Calculations on SiH3 adsorbed on Si-terminated tetragonal WSi2(112) precovered with 6.4 Br per nm² (1.24 nm² cell) with rev-vdW-DF2 (remark: the surface itself rearranges; the layer has a lower arrangement that the search missed) yield a closest Si(ads)–W(surf) contact of 2.55 angstrom, a shortest Si_ads–Si_surf distance of 2.70 angstrom, a closest H(ads)–Si(surf) contact of 1.67 angstrom and a max. Si-H bond length (adsorbate) of 1.68 angstrom.